Computed values

Calculations on ordered VW0.5Mo0.5S4 (Pmm2) (under biaxial strain of -0.75% in the (010) plane) with PBE+D3(BJ) yield an energy relative to the unstrained cell of 1.710 meV/atom and a mean in-plane stress, positive in tension of -1.935 GPa. With PBEsol, we obtain for Ba2RuTaO6 (P4/mmm) a volume of 13.1 Å³ per atom. With revTPSS, we obtain for bcc tungsten a density of states at the Fermi level of 0.410 states/eV per atom. With PBEsol, we obtain for LaGeNO2 (I212121) a volume of 11.5 Å³ per atom. Calculations on TiPtP2F2 (P3m1) (at 1.5 GPa) with rev-vdW-DF2 yield a volume of 16.1 Å³ per atom. With r2SCAN, we obtain for an isolated sheet of Bi2Te2Se (under an in-plane biaxial strain of +0.75%) a hole mass (harmonic mean over directions) of 0.636 m_e, an energy relative to the unstrained cell of 0.826 meV/atom and a mean in-plane stress, positive in tension of 0.602 N/m. With MACE-MPA-0 (machine-learned potential), we obtain for Hf4MoN5 (R-3m) a shear modulus (Hill average) of 111.6 GPa, a Young's modulus (Hill average) of 294.3 GPa, an elastic constant C11 of 420.3 GPa, an elastic constant C12 of 201.5 GPa, an elastic constant C13 of 207.5 GPa and an elastic constant C33 of 367.5 GPa. Calculations on ZnPtAs2 (R3m) with PBEsol yield a volume of 21.6 Å³ per atom.